Computed values

Al5PAs2Sb2 [I-4m2], on the lattice of Ga5PAs2Sb2
functional: PET-OMAD-S+D3(BJ) (machine-learned potential)
G$_{Hill}$: 31.12 GPa
E$_{VRH}$: 81.64 GPa
elastic constant C$_{11}$: 118.6 GPa
elastic constant C$_{12}$: 38.46 GPa
elastic constant C$_{13}$: 60.03 GPa
elastic constant C$_{33}$: 96.43 GPa

Ru7Co [P-6m2]
functional: MACE-MPA-0 (machine-learned potential)
G$_{Hill}$: 192.1 GPa
E$_{VRH}$: 480.7 GPa
elastic constant C$_{11}$: 619.6 GPa
elastic constant C$_{12}$: 186.0 GPa
elastic constant C$_{13}$: 176.5 GPa
elastic constant C$_{33}$: 579.3 GPa